At the PBE level, ScHf₂B₂O (Cmmm) shows a net magnetic moment μ of 0.0 μB/atom.